Relaxed structures from a DFT study of O on P's site at the In core of the perfect 60° dislocation in InP (F-43m)

They can include metastable forms and reference structures, such as a clean host or a free molecule. Learned potentials proposed many of the starting structures, and made any amorphous part.

The defect in the dipole's cell (In288OP287, charge +1), relaxed in r2SCAN:
576
Lattice="19.6787 -20.5315 -0.9592 23.5939 20.5315 0.4259 0 0 16.707" pbc="T T T"
P 23.868 -3.866 -0.069
In 19.039 -2.974 -0.07
In 26.259 -3.011 -0.066
P 16.701 -3.882 0.039
O 30.736 -3.934 0.015
P 21.68 -7.266 0.122
P 28.983 -7.223 0.126
In 24.08 -6.424 0.087
In 31.3 -6.096 0.144
P 21.525 -17.535 0.215
In 23.983 -16.664 0.207
P 24.132 -14.097 0.226
In 26.577 -13.271 0.229
P 26.617 -10.685 0.19
In 21.763 -9.824 0.2
In 29.05 -9.834 0.212
In 16.896 -6.419 0.208
P 11.421 -0.624 0.246
In 16.845 -16.65 0.276
P 16.954 -14.105 0.342
In 19.35 -13.235 0.266
P 19.366 -10.683 0.263
In 14.615 -9.844 0.401
P 14.541 -7.316 0.411
P 12.236 -10.707 0.538
In 12.059 -3.078 0.458
In 35.056 -2.708 0.489
In 9.82 -6.611 0.643
P 42.163 -0.463 0.591
In 37.609 0.527 0.625
P 35.13 -0.226 0.711
P 7.407 -7.332 0.77
P 9.8 -4.123 0.804
P 38.034 3.029 0.777
In 5.361 -2.935 0.935
In 33.441 4.074 0.947
In 35.853 7.311 0.894
P 33.436 6.575 1.005
P 6.044 -0.45 1.146
In 1.343 0.465 1.111
P 31.092 3.166 1.069
In 31.013 10.684 1.109
In 8.576 0.387 1.17
P 9.216 2.902 1.195
In 28.662 7.34 1.174
P 28.619 9.864 1.209
In 11.795 3.608 1.277
In 26.456 3.858 1.348
P 11.772 6.261 1.252
P 26.316 6.404 1.3
In 14.181 7.222 1.316
P 21.485 9.808 1.342
P 14.198 9.851 1.251
In 16.644 10.663 1.323
In 23.885 10.683 1.308
P 23.95 13.241 1.349
P 16.736 13.253 1.33
In 26.346 14.144 1.301
P 16.853 2.962 1.439
P 19.113 6.391 1.378
In 21.519 7.246 1.367
In 19.187 14.09 1.373
P 19.44 16.657 1.446
P 26.55 16.693 1.398
In 21.903 17.549 1.444
P 14.921 -0.554 1.465
P 24.11 2.953 1.463
In 19.261 3.824 1.467
P 29.377 -0.508 1.613
In 17.259 0.408 1.627
P 22.156 -0.465 1.717
In 24.519 0.421 1.701
In 30.027 -3.056 1.881
In 31.457 0.815 1.933
P 20.259 -3.853 2.042
P 27.583 -3.853 2.043
In 22.634 -2.992 2.004
In 15.495 -3.003 2.11
P 25.318 -7.271 2.193
P 32.673 -7.061 2.22
In 20.469 -6.403 2.207
In 27.725 -6.422 2.214
In 20.372 -16.659 2.312
P 20.521 -14.103 2.35
In 22.937 -13.242 2.316
P 22.97 -10.678 2.291
P 30.269 -10.714 2.312
In 25.389 -9.842 2.274
P 18.094 -7.277 2.298
P 17.952 -17.56 2.358
In 15.805 -13.226 2.443
In 18.18 -9.822 2.357
In 35.185 -6.411 2.434
P 15.798 -10.691 2.478
In 13.354 -6.475 2.513
P 13.216 -3.955 2.524
In 11.043 -9.904 2.643
P 35.555 -3.841 2.635
In 38.074 -2.979 2.638
P 11.008 -7.397 2.714
P 38.617 -0.46 2.717
In 41.069 0.443 2.696
In 6.282 -6.442 2.876
In 8.774 -3.17 2.92
In 34.047 0.718 2.873
In 36.954 3.942 2.889
P 6.374 -3.909 3.005
P 34.557 3.192 3.019
P 37.01 6.463 2.97
In 32.254 7.377 3.111
P 2.459 -0.432 3.199
In 4.928 0.461 3.231
In 29.921 4.031 3.173
P 29.869 6.539 3.249
P 32.214 9.887 3.182
P 9.527 -0.729 3.29
P 5.486 2.992 3.255
In 7.995 3.798 3.28
P 8.105 6.384 3.282
In 10.569 7.19 3.329
In 27.445 10.717 3.309
In 12.978 10.802 3.297
In 13.556 0.259 3.429
P 13.137 2.845 3.387
P 27.667 2.954 3.425
P 15.446 6.383 3.419
In 25.118 7.266 3.393
P 17.858 9.813 3.42
P 25.069 9.817 3.389
In 20.282 10.659 3.432
P 27.479 13.255 3.376
In 22.787 14.106 3.448
In 15.55 3.79 3.495
In 22.897 3.836 3.538
P 22.736 6.391 3.458
In 17.872 7.234 3.458
P 20.366 13.228 3.459
P 23.027 16.663 3.53
In 25.449 17.586 3.501
P 20.516 2.968 3.574
In 28.123 0.431 3.706
P 18.54 -0.454 3.759
P 25.78 -0.482 3.811
In 20.912 0.425 3.771
P 23.913 -3.856 4.111
P 31.567 -3.577 4.121
In 19.04 -2.971 4.111
In 26.319 -3 4.124
P 16.702 -3.879 4.218
P 21.689 -7.261 4.303
P 29.075 -7.19 4.3
In 24.088 -6.416 4.274
In 31.505 -6.225 4.345
P 21.527 -17.533 4.396
In 23.984 -16.66 4.386
P 24.137 -14.092 4.404
In 26.582 -13.261 4.407
In 19.344 -13.241 4.444
P 19.368 -10.686 4.441
P 26.633 -10.674 4.367
In 21.766 -9.821 4.38
In 29.065 -9.805 4.39
In 16.897 -6.416 4.387
P 11.421 -0.623 4.423
In 16.819 -16.673 4.453
P 16.947 -14.122 4.519
In 14.618 -9.84 4.579
P 14.542 -7.313 4.589
In 12.059 -3.077 4.634
In 34.187 -2.859 4.59
P 12.239 -10.702 4.717
In 9.82 -6.611 4.82
P 42.168 -0.466 4.779
In 37.495 0.454 4.803
P 7.406 -7.332 4.946
P 35.013 -0.402 4.887
P 9.801 -4.123 4.98
P 38.008 2.969 4.955
In 5.361 -2.936 5.113
In 33.451 4.085 5.135
In 35.857 7.317 5.075
P 33.44 6.586 5.186
P 6.045 -0.451 5.325
In 8.575 0.387 5.347
In 1.345 0.466 5.294
P 31.101 3.186 5.253
In 31.013 10.685 5.287
P 9.216 2.902 5.373
P 11.772 6.262 5.429
In 28.662 7.343 5.35
P 14.186 9.863 5.406
P 28.618 9.866 5.385
In 11.795 3.609 5.453
In 26.465 3.843 5.512
P 26.321 6.393 5.47
In 14.178 7.232 5.483
In 21.519 7.246 5.543
P 21.484 9.808 5.52
In 16.633 10.674 5.5
In 23.886 10.68 5.485
P 23.951 13.238 5.529
P 16.708 13.261 5.499
In 19.168 14.077 5.548
In 26.346 14.143 5.479
P 14.922 -0.552 5.641
P 16.854 2.963 5.615
P 24.116 2.95 5.635
In 19.262 3.826 5.644
P 19.113 6.392 5.556
P 26.55 16.692 5.579
In 21.919 17.544 5.643
P 19.471 16.634 5.677
In 17.26 0.41 5.803
P 22.171 -0.464 5.889
P 29.339 -0.424 5.87
In 24.539 0.42 5.87
P 20.273 -3.848 6.217
P 27.682 -3.81 6.226
In 22.653 -2.991 6.176
In 30.124 -2.897 6.213
In 31.431 0.866 6.208
In 15.494 -3.001 6.286
In 25.404 -9.822 6.448
P 25.363 -7.247 6.364
In 20.473 -6.4 6.385
In 27.785 -6.388 6.376
P 17.941 -17.568 6.532
In 20.363 -16.659 6.487
P 20.522 -14.102 6.526
In 22.939 -13.234 6.492
P 22.983 -10.668 6.467
P 30.269 -10.721 6.489
In 18.182 -9.821 6.534
P 18.097 -7.275 6.475
P 32.712 -7.149 6.465
In 15.805 -13.229 6.619
In 35.186 -6.384 6.628
P 15.801 -10.693 6.655
In 13.354 -6.473 6.69
P 13.215 -3.953 6.701
P 35.377 -3.802 6.681
In 11.044 -9.901 6.821
In 37.907 -2.984 6.758
P 11.008 -7.395 6.891
P 38.573 -0.483 6.882
In 41.031 0.436 6.863
In 34.052 0.691 7.022
In 6.282 -6.444 7.054
In 8.775 -3.17 7.096
In 36.955 3.931 7.058
P 37.011 6.454 7.145
P 6.376 -3.91 7.181
P 34.563 3.169 7.193
In 32.256 7.383 7.291
P 2.46 -0.434 7.379
In 4.928 0.461 7.41
P 5.485 2.991 7.433
In 29.921 4.049 7.352
P 29.869 6.554 7.43
P 32.215 9.892 7.361
P 9.528 -0.729 7.466
In 7.993 3.796 7.457
P 8.103 6.383 7.459
In 10.566 7.187 7.505
In 27.445 10.714 7.488
In 12.992 10.753 7.498
In 13.556 0.26 7.604
P 13.137 2.846 7.563
P 27.656 2.998 7.622
P 15.442 6.387 7.59
P 22.738 6.388 7.633
In 17.868 7.237 7.634
In 25.122 7.258 7.565
P 17.851 9.816 7.594
P 25.07 9.81 7.564
In 20.277 10.659 7.609
P 20.356 13.225 7.637
P 27.48 13.252 7.554
In 22.779 14.101 7.624
P 20.519 2.968 7.749
In 15.548 3.794 7.669
In 22.901 3.834 7.713
P 23.034 16.655 7.724
In 25.452 17.583 7.684
P 18.544 -0.451 7.932
In 20.918 0.425 7.941
In 28.082 0.488 7.929
P 25.766 -0.478 8
P 23.934 -3.849 8.284
In 19.041 -2.97 8.282
In 26.347 -2.994 8.284
In 24.107 -6.411 8.44
P 16.703 -3.879 8.392
P 31.564 -3.56 8.437
P 26.636 -10.671 8.543
P 21.703 -7.256 8.476
P 29.079 -7.19 8.483
In 31.5 -6.217 8.534
P 21.52 -17.535 8.569
In 16.815 -16.675 8.63
In 23.979 -16.66 8.561
P 24.136 -14.092 8.579
In 26.581 -13.259 8.582
In 19.344 -13.24 8.62
P 19.372 -10.685 8.617
In 21.771 -9.817 8.554
In 29.069 -9.806 8.565
In 16.895 -6.416 8.561
P 11.422 -0.622 8.599
P 16.948 -14.123 8.696
In 14.617 -9.842 8.754
P 14.541 -7.314 8.764
In 12.058 -3.076 8.812
In 34.192 -2.891 8.771
P 12.238 -10.707 8.892
P 42.145 -0.469 8.944
In 9.82 -6.609 8.998
In 37.481 0.445 8.976
P 7.407 -7.331 9.124
P 35.011 -0.419 9.056
P 38.007 2.962 9.13
P 9.8 -4.122 9.158
In 35.856 7.311 9.248
In 5.368 -2.937 9.29
In 33.45 4.072 9.303
P 31.097 3.179 9.427
P 33.44 6.575 9.361
P 6.048 -0.452 9.501
In 8.578 0.386 9.524
In 1.328 0.464 9.465
P 9.217 2.901 9.549
In 28.661 7.343 9.535
In 31.012 10.686 9.465
In 11.795 3.608 9.63
P 11.771 6.258 9.606
P 14.197 9.838 9.604
P 28.618 9.866 9.566
In 26.455 3.86 9.71
P 19.11 6.393 9.731
P 26.316 6.405 9.657
In 14.182 7.218 9.669
In 21.518 7.244 9.719
P 21.482 9.806 9.695
In 16.634 10.679 9.677
In 23.884 10.676 9.659
P 23.949 13.233 9.702
P 16.71 13.268 9.683
In 19.163 14.092 9.725
In 26.344 14.139 9.654
P 14.922 -0.551 9.817
P 16.851 2.967 9.791
P 24.111 2.954 9.817
In 19.26 3.827 9.818
P 19.392 16.657 9.801
P 26.56 16.687 9.755
In 21.861 17.545 9.8
In 17.259 0.413 9.976
P 22.163 -0.464 10.067
P 29.327 -0.424 10.07
In 24.528 0.423 10.055
In 22.648 -2.992 10.339
P 20.269 -3.85 10.387
P 27.672 -3.811 10.418
In 31.427 0.856 10.381
P 25.362 -7.248 10.54
In 15.494 -3.002 10.461
In 30.106 -2.892 10.497
P 22.983 -10.669 10.643
In 25.403 -9.824 10.624
P 18.095 -7.277 10.647
P 32.713 -7.151 10.649
In 20.47 -6.401 10.553
In 27.783 -6.39 10.556
P 17.94 -17.568 10.709
In 20.362 -16.66 10.662
P 20.521 -14.102 10.702
In 22.939 -13.235 10.668
P 30.269 -10.722 10.667
In 18.181 -9.822 10.708
In 15.803 -13.23 10.793
P 15.799 -10.694 10.83
In 35.184 -6.382 10.811
In 13.353 -6.474 10.866
P 13.216 -3.954 10.877
P 35.368 -3.8 10.887
In 37.898 -2.983 10.929
In 11.043 -9.904 10.996
In 41.03 0.436 11.036
P 11.007 -7.398 11.068
P 38.572 -0.483 11.057
In 6.282 -6.442 11.231
In 34.054 0.688 11.176
In 36.953 3.93 11.228
In 8.777 -3.169 11.276
P 37.009 6.453 11.32
P 6.378 -3.91 11.361
P 34.561 3.166 11.367
P 2.458 -0.434 11.545
In 29.917 4.031 11.532
In 32.255 7.375 11.464
P 32.214 9.885 11.536
P 9.529 -0.729 11.644
In 4.927 0.46 11.581
P 5.484 2.991 11.605
In 7.993 3.796 11.632
P 8.103 6.382 11.634
P 29.869 6.539 11.609
P 13.138 2.846 11.741
In 10.566 7.186 11.681
In 25.114 7.269 11.746
P 25.067 9.819 11.743
In 27.444 10.717 11.666
In 12.991 10.751 11.679
P 27.48 13.254 11.731
In 13.557 0.26 11.781
P 27.653 2.979 11.807
P 15.442 6.388 11.78
P 22.734 6.39 11.81
In 17.868 7.239 11.811
P 17.85 9.819 11.773
In 20.277 10.66 11.784
P 20.355 13.228 11.808
In 22.779 14.101 11.797
In 25.446 17.584 11.847
P 20.513 2.967 11.925
In 15.549 3.794 11.851
In 22.893 3.835 11.892
P 23.024 16.657 11.866
P 18.536 -0.454 12.107
In 20.908 0.424 12.117
In 28.09 0.461 12.139
P 25.758 -0.476 12.185
In 26.301 -2.997 12.442
P 23.9 -3.858 12.455
In 19.037 -2.973 12.454
P 21.685 -7.263 12.648
In 24.084 -6.419 12.604
P 16.7 -3.881 12.566
P 21.526 -17.534 12.743
In 23.983 -16.66 12.736
P 26.633 -10.675 12.719
In 21.764 -9.823 12.728
In 29.065 -9.807 12.74
P 29.073 -7.191 12.666
In 16.895 -6.419 12.736
In 31.504 -6.227 12.715
P 31.545 -3.576 12.746
In 16.817 -16.674 12.806
P 24.137 -14.093 12.755
In 26.582 -13.263 12.757
In 19.342 -13.242 12.796
P 19.366 -10.688 12.792
P 11.423 -0.623 12.776
P 16.946 -14.123 12.871
In 14.614 -9.845 12.929
P 14.54 -7.317 12.94
In 12.06 -3.077 12.989
In 34.176 -2.855 12.962
P 12.235 -10.71 13.067
P 42.163 -0.467 13.11
In 9.821 -6.611 13.174
P 35.016 -0.403 13.227
In 37.497 0.453 13.151
P 7.407 -7.332 13.301
P 9.802 -4.123 13.335
P 38.006 2.969 13.306
In 35.849 7.307 13.421
In 5.36 -2.935 13.465
In 33.439 4.059 13.474
P 33.433 6.563 13.535
In 1.341 0.465 13.636
P 31.094 3.13 13.602
In 31.013 10.685 13.64
P 6.044 -0.451 13.675
In 8.575 0.387 13.7
P 9.217 2.902 13.725
In 28.66 7.343 13.708
P 28.618 9.866 13.741
In 11.796 3.609 13.807
P 11.772 6.262 13.783
P 26.312 6.41 13.831
P 14.186 9.865 13.802
In 23.884 10.682 13.838
In 26.345 14.144 13.83
In 26.447 3.866 13.878
P 19.112 6.391 13.907
In 14.178 7.233 13.854
In 21.518 7.246 13.896
P 21.483 9.809 13.871
In 16.633 10.679 13.857
P 23.95 13.239 13.877
P 16.704 13.27 13.87
In 19.166 14.08 13.902
P 19.444 16.643 13.935
P 26.549 16.693 13.926
P 14.921 -0.554 13.995
P 16.853 2.962 13.969
P 24.105 2.953 13.993
In 19.261 3.825 13.996
In 21.902 17.545 13.961
P 22.149 -0.466 14.243
In 17.259 0.408 14.155
In 24.511 0.421 14.234
P 29.337 -0.531 14.274
In 22.63 -2.993 14.515
P 20.256 -3.854 14.564
P 27.555 -3.862 14.589
In 15.496 -3.004 14.638
In 31.405 0.804 14.575
P 25.309 -7.278 14.709
In 20.467 -6.404 14.732
In 27.715 -6.431 14.715
In 20.37 -16.66 14.837
In 22.935 -13.244 14.844
P 22.968 -10.681 14.819
P 30.268 -10.714 14.844
In 25.386 -9.847 14.798
P 18.092 -7.278 14.825
In 29.99 -3.097 14.799
P 17.95 -17.561 14.883
P 20.519 -14.104 14.878
In 18.179 -9.823 14.884
P 32.679 -7.063 14.878
In 15.803 -13.228 14.969
P 15.797 -10.693 15.006
In 13.354 -6.476 15.043
In 35.191 -6.397 15.012
P 35.477 -3.809 15.002
P 13.217 -3.956 15.055
In 38.037 -2.977 15.068
In 11.043 -9.905 15.172
P 11.008 -7.399 15.244
P 38.612 -0.463 15.226
In 41.066 0.442 15.206
In 34.055 0.701 15.331
In 6.282 -6.442 15.407
In 36.95 3.939 15.4
P 6.374 -3.909 15.535
In 8.774 -3.17 15.451
P 34.557 3.175 15.545
P 37.007 6.46 15.496
In 32.254 7.375 15.638
P 2.458 -0.432 15.724
In 29.92 4.028 15.693
P 32.214 9.885 15.712
P 9.527 -0.729 15.82
In 4.928 0.461 15.759
P 5.486 2.992 15.783
In 7.995 3.797 15.809
P 8.105 6.384 15.811
P 29.87 6.536 15.779
In 27.445 10.718 15.841
P 13.138 2.845 15.917
In 10.569 7.189 15.858
In 25.115 7.269 15.925
P 17.858 9.813 15.945
P 25.068 9.819 15.92
In 12.977 10.796 15.88
P 27.479 13.255 15.906
In 13.556 0.259 15.959
P 27.649 2.989 15.968
In 15.55 3.79 16.026
P 15.446 6.383 15.952
P 22.734 6.391 15.988
In 17.872 7.234 15.987
In 20.282 10.66 15.962
P 20.364 13.229 15.985
In 22.786 14.106 15.974
P 23.025 16.663 16.05
In 25.447 17.586 16.027
P 20.514 2.967 16.104
In 22.894 3.836 16.07
P 18.536 -0.456 16.287
In 20.907 0.423 16.3
In 28.067 0.476 16.256
P 25.747 -0.483 16.354
